| crystal | case | functional | remark | result |
|---|---|---|---|---|
| oxygen-vacancy–hydrogen complex near the interface of an amorphous SiO2 film on amorphous InGaZnO4 | 0.7 Å into the amorphous InGaZnO4 from interface 2 | r2SCAN | one site in one model; not checked against measurements | H binding energy at fixed charge state q = +1 (free-atom reference, positive = bound) 4.37 eV |
| bare CoSi2(111), ending in a Si-Co-Si trilayer | surface Co atom (bonded to 7 Si, and to Si of the adsorbate; 0.4 Å below the adsorbate-free surface's top heavy atom) beside reacted SiF4 (split into F3Si (on Co) and F (on Si)), coverage 0.91 per nm² | RPBE ΔSCF on r²SCAN+rVV10 geometries | its lab check passed, but had no case like this; its calibration, in a metal, may not carry over; other products may be lower | Co 2p3/2 XPS peak position on a Fermi-referenced binding-energy scale calibrated with one measured line 778.71 eV |